Computed values

formula  symmetry  system  theory  remark  theoretical band-gap energy [eV]
HfNbSn  I4/mmm  (1 0 0) face, 4.0-Å-thick slab  r2SCAN  -  0.00
MoPd3  R-3m  -  mTASK  -  0.00
ZrPdIn₂  Cmcm  (0 0 1) face, 3.5-Å-thick slab  HSE06  -  0.00
ZrNbO₄  C2/m  (0 0 1) face, 12.8-Å-thick slab  HISS  doubtful: a missing or small moment may come from starting with too little spin, or none  0.00
ZrAu₂Al₂  P4/nmm  -  LDA  -  0.00
HfFe₄Ge₆  I4̄2m  (0 0 1) face, 4.3-Å-thick slab  HSE06  -  0.00
Sc₄Ru₃Si  -  film, in (110) orientation,, thickness: approx. 9 Å, indexing: ordered cell, substitution: Os for outermost Ru  r2SCAN  -  0.00
CaPd₄Ge₂  P4₂/mnm  -  PBEsol  -  0.00